Simulation summary

| Compound | Space group | System | Functional | net spin moment [μB per atom] | measured |
|---|---|---|---|---|---|
| Ta₃FeS₆ | P6₃22 | [0001] axis strained uniaxially by -0.5% | PBEsol | 0.05 | - |
| HfVS₄ | R3̄m | - | PBEsol | 0.29 | - |
| ZrTaCoSi₂ | I4̄m2 | -1% isotropic strain within the (001) plane | PBE | 0.34 | - |
| iron | I4/mmm | -2.4% isotropic strain within the (110) plane | PBEsol | 0.00 | Fe (bct, I4/mmm): saturation moment per atom 2.2 μB (40 K, 0.8 nm film on MgO(001), Au capped, polarised neutron reflection) |
| Na₂CoCrO₄ | P3̄m1 | - | PBEsol | 0.38 | - |
| VSnS₄ | Cmmm | - | PBE | 0.18 | - |
| Co₅Ni₂Cu | P3m1 | - | LDA | 1.09 | - |
| MnRuCo₂Pb₂ | P3̄m1 | - | LDA | 0.90 | - |
| BaMnO3 | P63mc | - | WC | 0.60 | - |
| WTi₃O₈ | C222 | -3% isotropic strain within the (010) plane | PBEsol | 0.12 | - |
| TiCo₆Ge₃Si₃ | P6̄m2 | pressurized to 6 GPa | PBEsol | 0.04 | - |
| MnFe₂Co₂Ni₇ | Pmmm | - | PBEsol | 1.36 | - |